First-principles data

cubic carbon in Fd3̄m, #227, substitutional indium, charge +1, spin 1, about C3v symmetry, nucleus: C with 4 C at 1.51 to 1.55 Å, 2.27 Å from the atom with the most spin, mean of 3 alike; r2SCAN on HSE06 geometries (remark: in a test radical the isotropic part was over 25% off the all-electron value); isotropic ¹³C hyperfine coupling a: 10.5 MHz; axial ¹³C hyperfine coupling b (A∥ = a + 2b): 2.34 MHz
4H-silicon carbide, aluminum–carbon defect pair (Al_Si–C_Si), 4H polytype, charge 0, spin 1/2, on the quasi-cubic site of Si and the quasi-cubic site of Si, about C1 symmetry, nucleus: C with 3 Si at 1.85 to 1.87 Å and 1 Al at 1.96 Å, 3.26 Å from the atom with the most spin; PBEsol on HSE06 geometries; isotropic ¹³C hyperfine coupling a: 5.17 MHz; axial ¹³C hyperfine coupling b (A∥ = a + 2b): 7.75 MHz; net spin on the atom (in its Voronoi cell): 0.073 electrons